Calculated properties

NiZrGeSi₂ (space group #65) by PBE => E_f -0.51 eV per atom
NiCaGe₂ (space group #63) by r2SCAN => crystallographic density Dx 5.56 g cm⁻³, ΔE vs. competing phases -11 meV/atom, cohesive energy 4.19 eV per atom, DOS at EF 0.42 per eV per atom